First-principles data

Task: estimate the transition-state theory on optB88-vdW//r²SCAN+rVV10 result for tricarbonyl(2,3-dimethylbutadiene)ruthenium adsorbed on a full inhibitor layer of butanal (bound by butanal → C4H7O* + ½ H2; 3.8 per nm²), less one molecule per cell, on bare (0001) face of ruthenium (surface cell area 1.57 nm², p = 10 Pa) (remark: not checked against measurements; it binds more strongly between the inhibitors; with estimated vibrations).
Answer: common logarithm of the fraction of sites occupied by the intact molecule at equilibrium at 250 °C, disregarding reactions -9.2

Task: estimate the transition-state theory on HSE06-D3(BJ)//r²SCAN+rVV10 result for tetrakis(dimethylamido)hafnium adsorbed on a full inhibitor layer of butylphosphonic acid (bound by BuPO3H2 + OH* → PC4H10O3* + H2O; 3.4 per nm²), less one molecule per cell, on a-SiO2 (4.1 OH/nm²) (surface cell area 1.45 nm², p = 10 Pa) (remark: not checked against measurements; one patch of a glass that a learned potential made; the slab has a lower form; with estimated vibrations).
Answer: common logarithm of the fraction of sites occupied by the intact molecule at equilibrium at 250 °C, disregarding reactions -6.0

Q: What does transition-state theory on rev-vdW-DF2//r²SCAN+rVV10 give for Mo(CO)6 adsorbed on a full inhibitor layer of 2,2,6,6-tetramethyl-3,5-heptanedione (enol) (bound by Hthd → C11H19O2* + ½ H2; 1.3 per nm²), less one molecule per cell, on bare (110) face of tungsten (surface cell area 1.48 nm², p = 10 Pa) (remark: not checked against measurements; the adsorbed molecule has taken so much charge that it has all but reacted; with estimated vibrations)?
A: The common logarithm of the fraction of sites occupied by the intact molecule at equilibrium at 250 °C, disregarding reactions is 0.0.

Task: estimate the transition-state theory on r²SCAN+rVV10 result for MoCl5 adsorbed on a full inhibitor layer of benzotriazole (bound by benzotriazole + OH* → C6H4N3* + H2O; 3.6 per nm²) on a-Al2O3 (7.2 OH/nm²) (surface cell area 1.11 nm², p = 10 Pa) (remark: not checked against measurements; one patch of a glass that a learned potential made; the slab has a lower form; with estimated vibrations).
Answer: common logarithm of the fraction of sites occupied by the intact molecule at equilibrium at 400 °C, disregarding reactions -8.2

Task: estimate the transition-state theory on r²SCAN+rVV10 result for H2 adsorbed on β-Si3N4(0001) with 6.0 OH and 6.0 NH per nm², carrying the product of Mo(CO)6 → Mo(CO)5* + CO (surface cell area 1.50 nm², p = 10 Pa) (remark: not checked against measurements; the slab has a lower form).
Answer: common logarithm of the fraction of sites occupied by the intact molecule at equilibrium at 250 °C, disregarding reactions -7.9

Q: What does transition-state theory on optB88-vdW//r²SCAN+rVV10 give for (cyclopentadienyl)tris(dimethylamido)hafnium adsorbed on a full inhibitor layer of methanesulfonic acid (bound by MeSO3H + OH* → CH3SO3* + H2O; 4.2 per nm²) on a-HfO2 (6.7 OH/nm²) (surface cell area 1.19 nm², p = 10 Pa) (remark: not checked against measurements; one patch of a glass that a learned potential made; with estimated vibrations)?
A: The common logarithm of the fraction of sites occupied by the intact molecule at equilibrium at 250 °C, disregarding reactions is -6.6.